formula  symmetry  method  high-frequency dielectric constant
PbGeBr2Cl2  Pm, No. 6  r²SCAN  4.46